DFT results

According to BEEF-vdW, intermetallic Nb₄Mo₂Co₇ [#160] (+3.6% biaxial strain in the (0001) plane) has a density of states within about 0.4 eV of the Fermi level of 1.263 states/eV per atom, a spin polarisation near the Fermi level of -9.76 % and a largest spin moment on one atom of 1.453 μB.
At the TM level, intermetallic Co₃Pt₄Cu₅ [#156] shows a density of states within about 0.4 eV of the Fermi level of 0.721 states/eV per atom, a spin polarisation near the Fermi level of -31.78 % and a largest spin moment on one atom of 1.914 μB.
At the HSE06 level, Pt2GaS3 [Cm] (on the lattice of Ni2GaS3) shows a density of states within about 0.4 eV of the Fermi level of 0.231 states/eV per atom.
According to r2SCAN, HfWO4 [P-421m] has a density of states within about 0.4 eV of the Fermi level of 0.304 states/eV per atom.
According to r2SCAN, Nb₂WTaSi₄P₄ [#107] has a density of states within about 0.4 eV of the Fermi level of 0.215 states/eV per atom, a shear modulus (Hill average) of 124.8 GPa, a Young's modulus (Hill average) of 306.3 GPa, an elastic constant C11 of 375.9 GPa, an elastic constant C12 of 63.39 GPa and an elastic constant C13 of 98.00 GPa.
At the LDA level, GaVSe4 [Pnc2] shows a density of states within about 0.4 eV of the Fermi level of 0.588 states/eV per atom.
At the HSE06 level, CaRhAs (calcium rhodium arsenide) [#198] (at 6 GPa) shows a density of states within about 0.4 eV of the Fermi level of 0.215 states/eV per atom.
At the LDA level, Mo₃TiSSe₇ [#8] shows a density of states within about 0.4 eV of the Fermi level of 0.376 states/eV per atom.
According to TM, Y₄CuO₇ (yttrium copper oxide) [#12] has a density of states within about 0.4 eV of the Fermi level of 0.066 states/eV per atom.
According to HSE06, Ru6Al4CuNi [P3m1] has a density of states within about 0.4 eV of the Fermi level of 0.519 states/eV per atom.
At the r2SCAN+rVV10 level, Pt₄NbS₆Se₄ [#156] (+0.8% uniaxial strain along [11-20]) shows a density of states within about 0.4 eV of the Fermi level of 0.204 states/eV per atom, an energy relative to the unstrained cell of 0.554 meV/atom and a uniaxial stress, positive in tension of 1.101 GPa.
According to mBEEF, intermetallic TaNb₆Co₆ [#166] has a density of states within about 0.4 eV of the Fermi level of 0.975 states/eV per atom.
At the PBEsol+SOC level, Ba₃Ta₂CrO₉ (barium tantalum chromium oxide) [#164] (+2% uniaxial strain along [0001]) shows a density of states within about 0.4 eV of the Fermi level of 0.171 states/eV per atom, a largest spin moment on one atom of 2.286 μB and a largest orbital moment on one atom, in size of 0.031 μB.
At the PBEsol level, CrZrSi₄C₆ [#25] (-3% uniaxial strain along [001]) shows a density of states within about 0.4 eV of the Fermi level of 0.239 states/eV per atom, a spin polarisation near the Fermi level of 8.92 %, a largest spin moment on one atom of 0.778 μB, an energy relative to the unstrained cell of 7.573 meV/atom and a uniaxial stress, positive in tension of -6.909 GPa.
According to PBEsol, Zn₂NiIr₂OsTa₂ [#21] (at 10 GPa) has a density of states within about 0.4 eV of the Fermi level of 0.405 states/eV per atom.
According to PBEsol, Ge₃Si₂C [#156] (-3% uniaxial strain along [0001]) has a density of states within about 0.4 eV of the Fermi level of 0.149 states/eV per atom, an energy relative to the unstrained cell of 11.63 meV/atom and a uniaxial stress, positive in tension of -6.805 GPa.
According to HSE06, Li₂Pt₂La₄In₇Mg [#1] (-1.5% biaxial strain in the (001) plane) has a density of states within about 0.4 eV of the Fermi level of 0.505 states/eV per atom.
At the r2SCAN level, LaCoGe [P4/nmm] (spins alternating (001) planes) (remark: doubtful: it relaxed to a cell whose proportions differ from the given one's by over 8%) shows a density of states within about 0.4 eV of the Fermi level of 0.647 states/eV per atom, a largest spin moment on one atom of 1.469 μB and an energy relative to the ferromagnetic start of 5.94 meV per Co atom.
At the r2SCAN level, Hf₃Nb₂O₁₀ (hafnium niobium oxide) [#166] (remark: doubtful: the average over energy may be far from the value at the Fermi level itself, and can even change the other way) shows a density of states within about 0.4 eV of the Fermi level of 0.623 states/eV per atom.
At the LDA level, intermetallic Ag₂Sn₃Pb [#224] (remark: doubtful) shows a density of states within about 0.4 eV of the Fermi level of 0.596 states/eV per atom.
At the PBEsol level, intermetallic Sc₂MnPt₉ [#123] shows a density of states within about 0.4 eV of the Fermi level of 0.699 states/eV per atom, a spin polarisation near the Fermi level of 18.04 % and a largest spin moment on one atom of 3.764 μB.
According to SOGGA, KV₂Br₆ (potassium vanadium bromide) [#162] (spins alternating (0001) planes) has a density of states within about 0.4 eV of the Fermi level of 0.709 states/eV per atom and a largest spin moment on one atom of 2.287 μB.
At the SG4 level, La₄AsSe₇ [#115] shows a density of states within about 0.4 eV of the Fermi level of 0.176 states/eV per atom.
According to WC, NpNi₂Si₂ (neptunium nickel silicide) [#139] has a density of states within about 0.4 eV of the Fermi level of 1.646 states/eV per atom and a largest spin moment on one atom of 3.244 μB.
At the PBEsol level, intermetallic Fe₃Co₂PdNi₆ [#25] shows a density of states within about 0.4 eV of the Fermi level of 0.828 states/eV per atom, a spin polarisation near the Fermi level of -51.89 % and a largest spin moment on one atom of 2.908 μB.
According to rev-vdW-DF2, PtMo₃S₇Te [#6] (+2.4% uniaxial strain along [100]) (remark: doubtful: the average over energy may be far from the value at the Fermi level itself, and can even change the other way) has a density of states within about 0.4 eV of the Fermi level of 0.180 states/eV per atom.
According to rVV10, ordered Mo₀.₂₅W₀.₇₅Te₂ [#9] has a density of states within about 0.4 eV of the Fermi level of 0.308 states/eV per atom and an energy relative to the Pm order of -0.305 meV/atom.
According to WC, Hf₃NbO₈ (hafnium niobium oxide) [#65] has a density of states within about 0.4 eV of the Fermi level of 0.405 states/eV per atom.
At the LDA level, Cu₉Zn₂Ge (copper zinc germanide) [#123] shows a density of states within about 0.4 eV of the Fermi level of 0.279 states/eV per atom.
At the HSEsol level, intermetallic CoCu₃In₂ [#8] shows a density of states within about 0.4 eV of the Fermi level of 0.267 states/eV per atom, a spin polarisation near the Fermi level of -15.87 % and a largest spin moment on one atom of 1.814 μB.
According to r2SCAN, intermetallic La₂IrIn₈ [#123] (+1% uniaxial strain along [110]) has a density of states within about 0.4 eV of the Fermi level of 0.383 states/eV per atom, an energy relative to the unstrained cell of 0.776 meV/atom and a uniaxial stress, positive in tension of 0.879 GPa.
According to N12, Au₃InSb₂ (gold indium antimonide) [#63] (+1% uniaxial strain along [100]) has a density of states within about 0.4 eV of the Fermi level of 0.374 states/eV per atom.